Simulation summary

compound  symmetry  system  theory  remark  result
thermal ALD of Mo on Mo(111) from Mo((CH3)3CN)2(N(CH3)2)2, then O2, then H2  -  doses: 10 Pa for 2 s then 100 Pa for 10 s then 100 Pa for 10 s, with 5 s purges  a mean-field microkinetic model on RPBE//rev-vdW-DF2 (worse than guessing on published processes)  this model missed its lab check; the model has no sink for the precursor's carbon, so any that stays limits growth; saturation is unsure, as dense layers rebuild the surface; etching, with solid Mo4O11 favoured; that may be false, as this functional puts deposition too far uphill; etching may be this functional's error  net Mo deposition per ALD cycle at 400 °C -4.5 atoms/nm²
V_O defect in amorphous InGaZnO4 with a low density of 5.53 g/cm³  -  -  hybrid DFT (HSE06)  a learned potential made the glass; not checked against measurements  site-to-site standard deviation of the minimum single-hop vacancy migration barrier, q = +2 0.36 eV
gaseous Y(OH)  -  name: hydroxoyttrium  ωB97M-V//ωB97X-D3(BJ)  -  ground-state multiplicity 1
amorphous SiO2 with 4.1 OH per nm²  -  dimethylbis(methylcyclopentadienyl)hafnium adsorbed, 1.45 nm² cell  r²SCAN+rVV10  one patch of a glass that a learned potential made; the slab has a lower form  change in the cell's dipole moment on adsorption (positive if its positive end points outward) 0.32 e Å; zero-point energy correction to the adsorption energy 0.03 eV; ΔS_ads^harm at 250 °C, 1 bar -181 J/(mol K)
reaction chain-C6* → CCCCC* + C* on Si-terminated MnP-type RhSi(011) (axes b < a < c)  -  chain-C6: a chain of bare carbon atoms  harmonic transition-state theory on optB88-vdW//rev-vdW-DF2  the same calculation in rev-vdW-DF2 missed its lab check on barriers  log10(k_1/s⁻¹), forward step, T = 200 °C -8.8; log10(k_1/s⁻¹), forward step, T = 300 °C -5.0; log10(k_1/s⁻¹), forward step, T = 400 °C -2.3; log10 k_b (s⁻¹ per site, unit coverages) at 300 °C 4.1
polar orthorhombic (space group No. 29) HfO2 co-substituted with La (6.25% of cation sites) and Y (6.25% of cation sites) plus compensating O-site vacancies (3.12% of O sites)  -  zero pressure, single Hf28La2Y2O62 SQS realization, uniform (no nucleation or domain walls) switching through the tetragonal phase  HSE06 on r²SCAN+rVV10 geometries  includes an atom's hop to another site; the tetragonal structure is distorted  computed bandgap energy (at the transition state) 5.7 eV
a-Si3N4 surface bearing 4.3 NH2 groups and 4.3 NH groups per nm²  -  tetrakis(dimethylamido)hafnium adsorbed on a full inhibitor layer of dichlorodimethylsilane (bound by SiMe2Cl2 + H* → SiC2H6Cl* + HCl; 2.6 per nm²), less one molecule per cell,, 10 Pa gas pressure, 1.16 nm² cell  transition-state theory on optB88-vdW//r²SCAN+rVV10  not checked against measurements; one patch of a glass that a learned potential made; the slab has a lower form; with estimated vibrations  log10(equilibrium coverage) of the molecularly adsorbed species at 250 °C, as a fraction of sites and with reactions neglected -5.2
amorphous In-Ga-Zn-O (In:Ga:Zn = 2:1:1)  -  Ga atom (neighbours O at 1.82, 1.88, 1.90 and 1.94 Å; nearest metal Zn at 3.00 Å), quenched structure 2, no defects  DFT (r2SCAN)  not checked against measurements; a learned potential made the glass  initial-state Ga 1s binding energy relative to the average for gallium in the defect-free film -0.35 eV
cyclo[CH2CH2CH2CH2CHCH](a) → cyclo[CH2CH2CH2CHCHCH](a) + H(a) step on a Mo3Si(110) slab with Si termination  -  -  r²SCAN+rVV10//rev-vdW-DF2  the same calculation in rev-vdW-DF2 missed its lab check  energy barrier for the surface reaction from the adsorbed initial state 0.49 eV; E_TS relative to the gas-phase reactant -0.19 eV
antipolar orthorhombic (Pbca) ZrO2 with Al on 6.25% of the cation sites, compensating vacancies on 1.56% of the O sites and uncompensated vacancies on 1.56% of the O sites  -  stress-free, one quasi-random Zr30Al2O62 cell  DFT (LDA)  not checked against measurements  computed bandgap energy (counting any defect levels) 1.2 eV
amorphous In-Ga-Zn-O (In:Ga:Zn = 1:2:1)  -  Ga atom (bonded to 4 O; to 5 O without the defect; 3.72 Å from the defect) at interstitial H (charge +1; as a hydroxyl; nearest metals Zn at 2.5 Å, Zn at 2.5 Å, Zn at 2.5 Å, Ga at 3.2 Å and Ga at 3.2 Å)  DFT (r2SCAN)  not checked against measurements; a learned potential made the glass; without the cell's charged background, about 0.2 eV higher per unit of positive charge; with the core hole its sign may differ  initial-state Ga 1s binding energy relative to the average for gallium in the defect-free film 0.51 eV; Ga 1s binding energy shift in the initial-state approximation, relative to the same atom without the defect 0.04 eV
an adlayer of Cp on Si-terminated C54-TiSi2(111)  -  1.82 nm² cell  optB88-vdW//rev-vdW-DF2  not checked against measurements; the surface itself rearranges; at best metastable in rev-vdW-DF2  ΔE_f per adsorbate at 5.5 nm^-2 vs. CH4(g) and H2(g), mean 6.04 eV
B-Ta2O5  C2/c  C dopant on an O site (C_O), occupying 8f with 2 Ta neighbours averaging 1.92 Å, pure elements as chemical-potential references  rev-vdW-DF2 with HSE06 band edges  an unsure finite-size correction; not checked against measurements  defect formation enthalpy with the Fermi energy at midgap 4.86 eV; defect charge state q (E_F at midgap) 6 e
clean W(110)  -  (cyclopentadienyl)tris(dimethylamido)hafnium adsorbed on a full inhibitor layer of acetic acid (bound by AcOH → C2H3O2* + ½ H2; 7.4 per nm²), less one molecule per cell,, supercell area of 1.48 nm²  rev-vdW-DF2//r²SCAN+rVV10  not checked against measurements  molecular adsorption energy (negative if bound) -0.42 eV
gaseous TaH2Cl  -  name: chlorodihydridotantalum  ωB97M-V//ωB97X-D3(BJ)  -  ground-state multiplicity 3
Si(100)-(2×1) fully terminated by H–Si–Si–NH2 dimers, all oriented the same way along the row  -  reaction N-H* + MgCp2 → N-Mg(C5H5)* + CpH (first ligand exchange), simulation cell of area 1.18 nm²  HSE06-D3(BJ)//r²SCAN+rVV10  its k-points omit Γ, so the gap may be too wide  computed thin-slab E_g including surface states prior to reaction 1.96 eV; highest occupied orbital energy E_HOMO of the unreacted slab (vacuum level at zero) -4.84 eV; E_LUMO − E_vac of the slab before reaction -2.87 eV; computed thin-slab E_g at the TS including surface states 1.97 eV; computed band gap of the thin slab after the reaction step (surface states included, any gas-phase product removed) 1.95 eV; highest occupied level of the slab relative to the vacuum level after the reaction and removal of any gaseous product -5.18 eV
reaction SiClN(CH3)2(a) → SiN(CH3)2(a) + Cl(a) on IrSi(011), Si termination, b < a < c axis convention  -  -  RPBE//rev-vdW-DF2  -  energy barrier for the surface reaction from the adsorbed initial state 0.86 eV
SnF2(NH2)2⁻(g) → SnF2(NH2)⁻(g) + NH2(g)  -  -  ωB97M-V//ωB97X-D3(BJ)  not checked against measurements  ΔE of dissociation at 0 K 1.02 eV
gaseous MoCl3(NEtMe)  -  name: trichloro(ethylmethylamido)molybdenum  ωB97M-V//ωB97X-D3(BJ)  -  energy change of the cation on relaxation from the neutral geometry -0.43 eV; negative-ion energy change on relaxing from the neutral's geometry -0.71 eV
α-Al2O3  R-3c  interstitial Ir, net spin 1 μB at charge +2 and 0 μB at charge +1  HISS  such values missed their lab check  emission linewidth at 0 K for electron capture by the +2 charge state 0.62 eV; PL band width W(0 K) for hole capture by the +1 state 0.67 eV
monoclinic ZrO2  P21/c  Fe on Zr's site, charge +1, spin 5/2, about C1 symmetry, nucleus: O with 1 Fe at 1.80 Å and 2 Zr at 2.17 to 2.21 Å, 1.8 Å from the atom with the most spin  hybrid DFT (HSE06)  -  smallest-magnitude principal value of the ¹⁷O hyperfine tensor 1.69 MHz; ¹⁷O HFC principal value A_ii (second largest in magnitude) -5.77 MHz; ¹⁷O A-tensor eigenvalue of largest magnitude -14.2 MHz; core-polarisation term of the isotropic ¹⁷O HFCC 3.38 MHz
SiBr3I adsorbed on Si-terminated ZrSi2(021) (axes c < a < b)  -  -  detailed balance with unit sticking on r²SCAN+rVV10//rev-vdW-DF2  the same calculation in rev-vdW-DF2 missed its lab check on binding energies  log10 of the rate constant for desorption in s⁻¹ at 200 °C 10.4; log10 of the rate constant for desorption in s⁻¹ at 300 °C 11.5; log10 of the rate constant for desorption in s⁻¹ at 400 °C 12.2
gas-phase reaction VEtCl3 → VCl3 + Et  -  -  a collision-limit estimate on ωB97M-V//PBE0-D3(BJ)  not checked against measurements; unsure, as CCSD(T) disagrees  log₁₀ of the upper-bound high-pressure-limit rate coefficient in s⁻¹ at 200 °C 2.3; log₁₀ of the upper-bound high-pressure-limit rate coefficient in s⁻¹ at 300 °C 5.2; log₁₀ of the upper-bound high-pressure-limit rate coefficient in s⁻¹ at 400 °C 7.3
aqueous-phase reaction of H2O with SiF3-Si(SiH3)3 (Si cluster model) that breaks the Si-Si bond  -  associative pathway in pure water, 3 extra explicit H2O  ωB97M-V/C-PCM//B3LYP-D4  this method missed its lab check  overall free-energy barrier ΔG‡ (25 °C, largest climb from the reactants or any earlier minimum) 90.4 kJ mol⁻¹; common logarithm of the transition-state theory (TST) rate per bond per second in pure water at 25 °C -3.0
aqueous ligand substitution [As(OH)3] + C2H4O2 → [As(C2H3O2)(OH)2] + H2O  -  ligand, in any protonation state: acetate  PBE0-D3(BJ)/SMD//B3LYP-D4 with 12 explicit outer waters  not checked against measurements, and ωB97M-V/SMD's mean absolute error on binding constants is 1.8 log units; a structure keeps a stray imaginary mode  log10 equilibrium constant (25 °C) -1.4
the gas-phase reaction GaCl2(NHtBu) → GaCl2 + NHtBu  -  -  PBE0-D3(BJ)  -  length of the Ga-N bond to the dissociating ligand before dissociation 1.784 Å; overall Wiberg-Mayer bond order between the leaving ligand and the rest of the complex 1.03; relaxed force constant (1/compliance constant) of the scissile bond 399 N/m; q_Bader(LG), reactant (LG = leaving group) -0.46 e; vertical bond dissociation energy, electronic energy only 351 kJ mol⁻¹
electron-impact cracking of TaCl4(NH2) gas to TaCl4⁺ + NH2 + 2e⁻  -  -  B2GP-PLYP-D3(BJ)//ωB97X-D3(BJ)  not checked against measurements  thermodynamic energy threshold E_thr at 0 K 10.76 eV
gas-phase dissociative ionization e⁻ + Si(NMe2)2(OH) → Si(NMe2)2⁺ + OH + 2 e⁻  -  -  r²SCAN-D4//ωB97X-D3(BJ)  not checked against measurements  thermodynamic energy threshold E_thr at 0 K 10.83 eV
amorphous In-Ga oxide (In:Ga = 1:1)  -  108 O atoms, defect-free, quenched sample 1  HSE06 on r²SCAN geometries  such values missed their lab check; a learned potential made the glass  absolute oxygen-17 quadrupolar coupling C_Q averaged over all oxygen atoms 4.29 MHz; magnitude of the ¹⁷O quadrupole coupling constant C_Q averaged over the 68 atoms with 3 metal nearest neighbors 5.20 MHz; magnitude of the ¹⁷O quadrupole coupling constant C_Q averaged over the 40 atoms with 4 metal nearest neighbors 2.74 MHz
gas-phase dissociative electron attachment e⁻ + Zn(CH2tBu)Cl → Zn(CH2tBu) + Cl⁻  -  -  r²SCAN-D4//ωB97X-D3(BJ)  not checked against measurements  thermodynamic energy threshold E_thr at 0 K 1.08 eV
anatase-type TiO2 with Ce occupying 1 of the Ti sites in 8 formula units  -  stress-free, space group Cmm2, the ideal anatase cell's axes a ≤ b  DFT (LDA)  the same calculation in r2SCAN+rVV10 missed its lab check; functionals give different space groups; the cell is polar, so this may be a frozen ferroelectric's response  soft-mode frequency ω_s in the a direction 61 1/cm; frequency of the b-polarised soft phonon 87 1/cm; polar soft-mode frequency ω_SM along c 266 1/cm; ratio of the soft-mode dielectric strength to the ionic permittivity along a 0.35; relative weight of the soft mode in the phonon part of the permittivity (E ∥ b) 0.12; soft-mode fraction of the ionic dielectric constant along c 0.12
bixbyite Y2O3  -  N dopant on an O site (N_O), charge +3, spin 1, about C1 symmetry, nucleus: Y with 5 O at 2.12 to 2.28 Å and 1 N at 2.68 Å, 2.68 Å from the atom with the most spin  PBEsol on HSE06 geometries  this charge is never the stable one  integrated spin magnetization in the atom's Voronoi volume 0.013 electrons